Simulation summary

| formula | symmetry | system | functional | formation energy [eV] |
|---|---|---|---|---|
| GeSi11 | No. 157 | neutral germanium antisite on the silicon site (site 2 of 5), supercell of 36 atoms, under germanium-rich conditions | PET-OMAD-S (machine-learned potential) | 0.05 |